Calculated properties

| crystal | system | functional | average effective coordination number of Al | mean bond length of aluminum atoms [Å] | average effective coordination number of Hf | mean bond length of hafnium atoms [Å] | average effective coordination number of O | mean bond length of oxygen atoms [Å] |
|---|---|---|---|---|---|---|---|---|
| non-polar orthorhombic (Pbcn) HfO2 with Al on 6.25% of the cation sites and compensating vacancies on 1.56% of the O sites, with the dopants filling adjacent cation planes in turn, normal to the polar phase's c axis | stress-free, Hf30Al2O63 cell | r2SCAN+rVV10 | 4.8 | 1.876 | 5.8 | 2.078 | 2.9 | 2.063 |